| crystal | space group | method | narrowing of HSE06's band gap by spin-orbit coupling [eV] |
|---|---|---|---|
| Ag1 As2 Ba1 Li1 | I-4m2 | HSE06 with spin-orbit coupling | 0.00 |
| Bi1 Cd1 P1 | C2 | HSE06 with spin-orbit coupling | 0.00 |